Calculated properties

Formula & Space group & Case & Method & Remark & Result \\
\hline
intermetallic Ta2Co2Al & P4/mbm & - & DFT-r2SCAN & - & a-axis lattice constant 6.822 angstrom; lattice constant c 3.059 angstrom; ρ_calc 11.82 g/cm³; mean nearest-neighbour (NN) spacing 2.504 angstrom; d_min(Co–first shell) 2.460 angstrom; maximum first-shell bond length around cobalt 2.681 angstrom \\
Au3AsS4 & Pmn21 & - & PBEsol+D3 & doubtful: it includes the strain energy of another functional's geometry & enthalpy of formation 0.07 eV atom⁻¹ \\
GaAl4As4Sb & I-4m2 & - & PET-OMat-S (machine-learned potential) & without LO-TO splitting & highest Γ-point phonon frequency 369 cm^-1 \\
hafnium gallium carbide Hf2GaC & R3m & - & DFT-HSE06 & - & enthalpy of formation -0.83 eV atom⁻¹ \\
Cd3ZnSe3Te & Pm & - & HISS & - & calculated bandgap energy 1.95 eV \\
CaMnO2 & P4/mmm & - & TPSS & not the ground state & total magnetic moment per atom 0.86 μB per atom \\
MoFe2B4 & Immm & -2% biaxial strain in the (001) plane & DFT-r2SCAN & - & total magnetic moment per atom 0.33 μB per atom \\
RuF2Cl2 & Cmmm & - & rVV10 & not the ground state & total magnetic moment per atom 0.40 μB per atom \\
VNi2Se6 & C2/m & - & DFT-HSE06 & doubtful: it includes the strain energy of another functional's geometry & enthalpy of formation -0.49 eV atom⁻¹ \\
Ga2Sb4N3P3 & P3m1 & - & GAM & - & N(E) within ~0.4 eV of E_F 0.369 states/eV per atom \\
hafnium zirconium titanium oxide HfZrTiO6 & I4mm & - & DFT-r2SCAN & - & average volume per atom 10.3 Å³/atom \\
intermetallic CoPd4In5 & P4/mmm & - & MACE-MPA-0 (machine-learned potential) & - & enthalpy of formation -0.38 eV atom⁻¹ \\